First-principles data

N interstitial defect near the interface between SiO₂ and the underlying Si₃N₄, distance to interface 1 = 1.2 Å, in a-SiO₂, CN(N) = 1 at q = +3, CN(Si) = 3 at q = -3
functional: TASK
remark: one site in one model; one charge is only metastable; its rebonding leaves an atom further out short of a bond; not converged with the cell's size; the same calculation in HSE06 missed its lab check
(+3/+2) charge transition level above the a-Si₃N₄ VBM: -1.27 eV